{"compound": "reduced-density amorphous InGaZnO4 (ρ = 5.24 g cm⁻³)", "system": "O atom (bonded to 1 In, 1 Ga and 1 Zn; 3.58 Å from the defect) at an O vacancy (charge 0; the missing O was bonded to 1 Ga and 2 Zn; nearest metals Ga at 1.4 Å, Zn at 1.6 Å, Zn at 2.4 Å, Zn at 3.2 Å and In at 3.5 Å)", "method": "HSE06 on r2SCAN geometries", "remark": "such values missed their lab check; a learned potential made the glass", "¹⁷O quadrupole coupling constant (C_Q) [MHz]": 5.55}
{"compound": "sapphire (Al2O3)", "system": "substitutional Ni impurity at the Al site (Ni_Al), defects of charge +1 at 1×10²⁰ cm⁻³, no scattering by free electrons or holes, mean over crystal directions", "method": "HSE06 (partly with r2SCAN force constants) + T-matrix and Boltzmann transport", "remark": "the same calculation in r2SCAN missed its lab check on dopants that give free carriers; the defect's scattering is probably a little low", "300 K lattice thermal conductivity with phonon MFPs boundary-limited to 20 nm [W/m·K]": 11.9, "300 K lattice thermal conductivity with phonon MFPs boundary-limited to 100 nm [W/m·K]": 19.6, "300 K lattice thermal conductivity with phonon MFPs boundary-limited to 1000 nm [W/m·K]": 28.8}